{"compound": "Si2B3O6N", "space_group": "R32", "method": "r²SCAN", "volume [Å³ per atom]": 11}